Calculated properties

Formula & Case & Theory & Remark & Result \\
\hline
clean (110) facet of W & reaction HfCl4 → HfCl3* + Cl* at a full inhibitor layer of 1-hexyne (bound by BuCCH → C6H9* + ½ H2; 5.4 per nm²), 10 Pa gas pressure, 1.48 nm² cell & transition-state theory on optB88-vdW//r2SCAN+rVV10 & not checked against measurements; from a constrained structure, not a true saddle; other bonds change too; the inhibitors move aside, over an unknown barrier; the product can fall back, so it assumes a further step that takes 1 s; the top may be a constrained point on the way into the layer; with estimated vibrations & log10(net TOF / s⁻¹) at 150 °C, without competing reactions -31.9; log10(net TOF / s⁻¹) at 250 °C, without competing reactions -28.5; log10(net TOF / s⁻¹) at 350 °C, without competing reactions -26.1 \\
Cu2O(100) with a bridging OH density of 5.6 nm⁻², as a model of the native oxide on Cu & reaction O-H* + MoCl5 → O-MoCl4* + HCl at a full inhibitor layer of butylphosphonic acid (bound by BuPO3H2 + OH* → PC4H10O3* + H2O; 5.6 per nm²), less one molecule per cell,, 10 Pa gas pressure, 1.43 nm² cell & transition-state theory on rev-vdW-DF2//r2SCAN+rVV10 & not checked against measurements; a higher saddle may lie on the way; a surface atom is drawn up, over an unknown barrier; an unconfirmed saddle; its electronic state is in doubt; the adsorbed precursor is ionized, so this holds only at about one per cell; the reference layer relaxed to a lower form; with estimated vibrations & log10(net TOF / s⁻¹) at 250 °C, without competing reactions -7.6; log10(net TOF / s⁻¹) at 400 °C, without competing reactions -5.3; log10(net TOF / s⁻¹) at 550 °C, without competing reactions -3.9 \\
amorphous Al2O3 surface bearing 7.2 OH groups per nm² & reaction [CH3O3S]* + Mo(CO)6 → [CH3O3S]Mo(CO)5* + CO at a full inhibitor layer of methanesulfonic acid (bound by MeSO3H + OH* → CH3SO3* + H2O; 3.6 per nm²), less one molecule per cell,, 10 Pa gas pressure, 1.11 nm² cell & transition-state theory on HSE06-D3(BJ)//r2SCAN+rVV10 & not checked against measurements; one patch of a glass that a learned potential made; the slab has a lower form; with estimated vibrations & log10(net TOF / s⁻¹) at 150 °C, without competing reactions -8.6; log10(net TOF / s⁻¹) at 250 °C, without competing reactions -6.9; log10(net TOF / s⁻¹) at 350 °C, without competing reactions -5.7 \\
β-phase Si3N4(0001) covered by 6.0 OH and 6.0 NH per nm² & reaction N-H* + Hf(NMe2)4 → N-Hf(NMe2)3* + HNMe2 (Hf(NMe2)4 = tetrakis(dimethylamido)hafnium) at a full inhibitor layer of bis(dimethylamino)dimethylsilane (bound by SiMe2(NMe2)2 + H* → SiC4H12N* + C2H7N; 2.0 per nm²), 10 Pa gas pressure, 1.50 nm² cell & transition-state theory on rev-vdW-DF2//r2SCAN+rVV10 & not checked against measurements; a surface atom is drawn up, over an unknown barrier; from a constrained structure, not a true saddle; other bonds change too; the final products' energy is unknown; the slab has a lower form; with estimated vibrations & log10(net TOF / s⁻¹) at 150 °C, without competing reactions -58.2; log10(net TOF / s⁻¹) at 250 °C, without competing reactions -47.6; log10(net TOF / s⁻¹) at 350 °C, without competing reactions -40.4 \\
amorphous SiO2 with 4.1 OH per nm² & reaction O-[C5H13O2Si]* + Ru(EtCp)(dmpd) → O-Ru(EtCp)* + [C5H13O2Si]dmpd (Ru(EtCp)(dmpd) = (2,4-dimethylpentadienyl)(ethylcyclopentadienyl)ruthenium) at a full inhibitor layer of trimethoxy(propyl)silane (bound by Si(nPr)(OMe)3 + H* → SiC5H13O2* + CH4O; 2.8 per nm²), 1.45 nm² cell, gas at 10 Pa & transition-state theory on optB88-vdW//r2SCAN+rVV10 & not checked against measurements; a structure isn't fully relaxed; from a constrained structure, not a true saddle; one patch of a glass that a learned potential made; the final products' energy is unknown; the slab has a lower form; with estimated vibrations & log10(net TOF / s⁻¹) at 150 °C, without competing reactions -56.8; log10(net TOF / s⁻¹) at 250 °C, without competing reactions -46.2; log10(net TOF / s⁻¹) at 350 °C, without competing reactions -39.1 \\
clean (110) facet of Mo & reaction Hf(NMe2)4 → Hf(NMe2)3* + NMe2* (Hf(NMe2)4 = tetrakis(dimethylamido)hafnium) at a full inhibitor layer of acetylacetone (enol) (bound by Hacac → C5H7O2* + ½ H2; 3.3 per nm²), less one molecule per cell,, 10 Pa gas pressure, 1.54 nm² cell & transition-state theory on r2SCAN+rVV10 & not checked against measurements; an unconfirmed saddle; the product can fall back, so it assumes a further step that takes 1 s; with estimated vibrations & log10(net TOF / s⁻¹) at 150 °C, without competing reactions -10.4; log10(net TOF / s⁻¹) at 250 °C, without competing reactions -10.4; log10(net TOF / s⁻¹) at 350 °C, without competing reactions -11.7 \\
hydroxylated monoclinic ZrO2(-111) facet bearing 4.5 bridging OH groups per square nanometer & reaction AcOH → OAc* + H* (by O-H scission; AcOH = acetic acid), 10 Pa gas pressure, 1.33 nm² cell & transition-state theory on r2SCAN+rVV10 & this method missed its lab check on sticking probabilities; includes a rearrangement of the surface; no saddle was found; the product can fall back, so it assumes a further step that takes 1 s; with estimated vibrations & log10(net TOF / s⁻¹) at 150 °C, without competing reactions 4.3; log10(net TOF / s⁻¹) at 250 °C, without competing reactions 1.4; log10(net TOF / s⁻¹) at 350 °C, without competing reactions -0.9; log10(net TOF / s⁻¹) at 450 °C, without competing reactions -2.5 \\
clean (0001) facet of Ru & reaction RuO4 → RuO3* + O* at a full inhibitor layer of benzenethiol (bound by PhSH → C6H5* + S* + ½ H2; 1.9 per nm²), 10 Pa gas pressure, 1.57 nm² cell & transition-state theory on optB88-vdW//r2SCAN+rVV10 & not checked against measurements; other bonds change too; with estimated vibrations & log10(net TOF / s⁻¹) at 150 °C, without competing reactions 4.3; log10(net TOF / s⁻¹) at 250 °C, without competing reactions 4.3; log10(net TOF / s⁻¹) at 350 °C, without competing reactions 4.2 \\
amorphous HfO2 surface bearing 6.7 OH groups per nm² & reaction O-H* + HfCl4 → O-HfCl3* + HCl at a full inhibitor layer of acetic acid (bound by AcOH + OH* → C2H3O2* + H2O; 6.7 per nm²), less one molecule per cell,, 10 Pa gas pressure, 1.19 nm² cell & transition-state theory on ωB97M-V//r2SCAN+rVV10 & not checked against measurements; from a constrained structure, not a true saddle; one patch of a glass that a learned potential made; with estimated vibrations & log10(net TOF / s⁻¹) at 150 °C, without competing reactions -2.9; log10(net TOF / s⁻¹) at 250 °C, without competing reactions 0.1; log10(net TOF / s⁻¹) at 350 °C, without competing reactions 2.1 \\
amorphous MoO3, OH coverage 4.1 nm⁻² (native MoOx model) & reaction O-H* + Ru(acac)3 → O-Ru(acac)2* + Hacac (Ru(acac)3 = tris(acetylacetonato)ruthenium), 10 Pa gas pressure, 1.46 nm² cell & transition-state theory on r2SCAN+rVV10 & this method missed its lab check on sticking probabilities; an electron probably moves on adsorption; an upper limit; from a constrained structure, not a true saddle; one patch of a glass that a learned potential made; the adsorbed molecule is an ion; with estimated vibrations & log10(net TOF / s⁻¹) at 150 °C, without competing reactions -1.8; log10(net TOF / s⁻¹) at 250 °C, without competing reactions 0.4; log10(net TOF / s⁻¹) at 350 °C, without competing reactions 0.1; log10(net TOF / s⁻¹) at 450 °C, without competing reactions -0.6 \\
clean (111) facet of Cu & reaction Hf(NEtMe)4 → Hf(NEtMe)3* + NEtMe* (Hf(NEtMe)4 = tetrakis(ethylmethylamido)hafnium), 10 Pa gas pressure, 1.48 nm² cell & transition-state theory on r2SCAN+rVV10 & this method missed its lab check on sticking probabilities; the product can fall back, so it assumes a further step that takes 1 s & log10(net TOF / s⁻¹) at 150 °C, without competing reactions 3.5; log10(net TOF / s⁻¹) at 250 °C, without competing reactions 2.9; log10(net TOF / s⁻¹) at 350 °C, without competing reactions 0.1; log10(net TOF / s⁻¹) at 450 °C, without competing reactions -2.1 \\
clean TiN (100) facet & reaction SiMe3Cl → C3H8ClSi* + H* (by C-H scission, with the H going to the surface's N; SiMe3Cl = chlorotrimethylsilane), 10 Pa gas pressure, 1.16 nm² cell & transition-state theory on rev-vdW-DF2//r2SCAN+rVV10 & this method missed its lab check on sticking probabilities; its electronic state is in doubt; the product can fall back, so it assumes a further step that takes 1 s; with estimated vibrations & log10(net TOF / s⁻¹) at 150 °C, without competing reactions -15.8; log10(net TOF / s⁻¹) at 250 °C, without competing reactions -15.2; log10(net TOF / s⁻¹) at 350 °C, without competing reactions -14.7; log10(net TOF / s⁻¹) at 450 °C, without competing reactions -14.3 \\